According to HISS + one-dimensional multiphonon theory with HSE06 coupling, As substituting for Ga in gallium phosphide (M<sub>tot</sub> = 0 μ_B at q = 0, M<sub>tot</sub> = 1 μ_B at q = -1) (remark: such values missed their lab check badly, and real capture can be far faster) has a direct nonradiative multiphonon electron capture cross section at T = 300 K, initial charge state 0 of 7.7e-16 cm².
According to HSE06 + one-dimensional multiphonon theory, N substituting for O complexed with Sn substituting for In in IGZO [P2/m] (ordered-cation model, In site coordinated by 6 O at 2.19 Å on average and O site by 3 In and 1 Zn at 2.12 Å on average, total magnetization 2 μB (q = +2) and 1 μB (q = +1), q = +1 in a metastable geometry) (remark: one charge is never the lowest (negative U); the pair isn't bound at some charges; such values missed their lab check badly, and real capture can be far faster) has a σ<sub>p</sub>(T = 300 K) for direct multiphonon capture of a hole at a defect of charge +1 of 2.4e-19 cm², a σ<sub>p</sub>(T = 150 K) for direct multiphonon capture of a hole at a defect of charge +1 of 1.2e-20 cm², a σ<sub>p</sub>(T = 450 K) for direct multiphonon capture of a hole at a defect of charge +1 of 1e-18 cm², a hole trapping coefficient at 300 K via direct multiphonon emission, trap charge state +1 prior to capture of 2e-12 cm³/s and an activation energy of the hole capture cross section near 300 K for charge state +1 of 0.10 eV.
At the HSE06 + one-dimensional multiphonon theory level, Sc on Y's site in cubic Y2O3 [Ia-3] (on the Y site with 6 O neighbours at a mean 2.28 Å, net spin 1 μB at charge +1 and 0 μB at charge 0) (remark: the host also self-traps holes; from an extrapolated curve; such values missed their lab check badly, and real capture can be far faster) shows a σ<sub>p</sub>(T = 300 K) for direct multiphonon capture of a hole at a defect of charge 0 of 3.1e-17 cm², a σ<sub>p</sub>(T = 150 K) for direct multiphonon capture of a hole at a defect of charge 0 of 3.6e-18 cm², a σ<sub>p</sub>(T = 450 K) for direct multiphonon capture of a hole at a defect of charge 0 of 9.4e-17 cm², a hole trapping coefficient at 300 K via direct multiphonon emission, trap charge state 0 prior to capture of 2.2e-10 cm³/s and an activation energy of the hole capture cross section near 300 K for charge state 0 of 0.08 eV.
At the HSE06 + one-dimensional multiphonon theory level, Au substituting for Cd in cadmium telluride (M<sub>tot</sub> = 1 μ_B at q = 0, M<sub>tot</sub> = 0 μ_B at q = -1) (remark: from an extrapolated curve; such values missed their lab check badly, and real capture can be far faster) shows a σ<sub>p</sub>(T = 300 K) for direct multiphonon capture of a hole at a defect of charge -1 of 1.7e-14 cm², a σ<sub>p</sub>(T = 150 K) for direct multiphonon capture of a hole at a defect of charge -1 of 2.4e-15 cm², a σ<sub>p</sub>(T = 450 K) for direct multiphonon capture of a hole at a defect of charge -1 of 3.6e-14 cm², a hole trapping coefficient at 300 K via direct multiphonon emission, trap charge state -1 prior to capture of 2.2e-07 cm³/s and an activation energy of the hole capture cross section near 300 K for charge state -1 of 0.06 eV.